First-principles data

r2SCAN meta-GGA gives Ru substituting for Zr (Ru_{Zr}) in m-ZrO2 (net spin 1 μB at charge -3 and 0 μB at charge -4, in a metastable form at charge -4) (remark: one charge is never the lowest (negative U); it has rearranged away from the named sites; such energies were too low in their lab check) a vertical optical transition energy for electron ionization at q = -4 of 0.92 eV.
RPA+rSE@PBEsol//r²SCAN+rVV10 gives hydroxylated α-Al2O3(0001) (15.3 bridging OH per nm²) with adsorbed ZrCl4 (coverage 0.73 per nm², intact) (remark: not checked against measurements) an adsorption energy (negative if bound) of -2.67 eV.
HSE06 hybrid DFT gives Bi substituting for W in free-standing monolayer 2H-WS2 a most positive stable charge state of 1 e and a smallest stable q (signed) of -1 e.
B2GP-PLYP-D3(BJ)//ωB97X-D3(BJ) gives dissociative electron attachment to gas-phase N2H2 yielding NH⁻ + NH (parent molecule: diazene) (remark: not checked against measurements) a thermochemical onset at 0 K of 4.80 eV.
HSE06 (relaxed in HSE06) + transition-state theory with r²SCAN prefactors gives oxygen vacancy in amorphous In–Ga–Zn–O (In:Ga:Zn = 4:1:1) (174-atom sample no. 2) (remark: a learned potential made the glass; not checked against measurements; the highest saddle's energy is only estimated; corrected for the glass's own relaxation) an activation energy of diffusion for the defect in the +2 charge state, 100–400 °C of 1.50 eV and a log D_0 (base 10, D_0 in cm²/s) from the Arrhenius relation D = D_0 exp(-E_a/kT), q = +2, 100 to 400 °C of -1.5.
optB88-vdW//rev-vdW-DF2 gives H2 adsorbed on Al/Rh-terminated RhAl(110) (remark: the same calculation in rev-vdW-DF2 missed its lab check on binding energies) a harmonic Gibbs free energy of adsorption at 10 Pa and 200 °C of 0.54 eV, a harmonic Gibbs free energy of adsorption at 10 Pa and 300 °C of 0.74 eV and a harmonic Gibbs free energy of adsorption at 10 Pa and 400 °C of 0.93 eV.
LAK + defect scattering theory predicts that interstitial Al in Al2Ti (space group Cmmm) (with the a axis shorter than b) (remark: not checked against measurements; a host atom left its site as it relaxed; another form has nearly the same energy) has a direction-averaged residual resistivity per atomic percent in the dilute limit of 16.3 μΩ cm per at.%.
HSE06 on r²SCAN geometries gives an O atom (bonded to 1 Ga and 2 Zn; 3.77 Å from the defect) at an O vacancy (charge 0; the missing O was bonded to 1 Ga and 3 Zn; nearest metals Ga at 1.6 Å, Zn at 1.8 Å, Zn at 2.5 Å, Zn at 2.7 Å and Ga at 3.6 Å) in amorphous Ga-Zn oxide (Ga:Zn = 1:1) (remark: such values missed their lab check; a learned potential made the glass) a ¹⁷O quadrupolar coupling constant C_Q of 5.41 MHz.